InAl3As2P2 (Pmm2, orthorhombic) (2 + 2 superlattice) was studied in PBEsol, where its mean electron mass equals 0.32 electron masses. Within PBEsol, Hg2MgZnS4 (P3m1) (1 + 1 superlattice) is found to have a mean electron mass of 0.09 electron masses.